DFT results

Hg2PbS3 in Cc, No. 9, keeping the CdHg2S3 lattice; r²SCAN0; strong-absorption onset (α = 10 μm⁻¹): 3.408 eV; optical reflectivity at a wavelength of 589 nm: 22.53 %; RI at 589 nm: 2.807; optical constant k at λ = 589 nm: 0.000; RI at 193 nm: 2.181; optical constant k at λ = 193 nm: 2.348
HgSe7Zn6 in R3m, No. 160; PET-MAD-S 1.6 (machine-learned potential); V/N: 23.6 Å3/atom
Bi2NiRuTi2 in I-42d, No. 122, (001)-plane biaxial strain: +1.6%; r²SCAN+SOC; calculated Eg (direct): 0.581 eV
AuNb8 in I4/mmm, No. 139; GFN1-xTB (tight binding); c44: 58.51 GPa; Hill-averaged Poisson ratio: 0.350; longitudinal sound velocity vl (polycrystalline): 4.092 km/s; polycrystalline shear wave velocity: 1.964 km/s; θD from the mean sound velocity: 250.6 K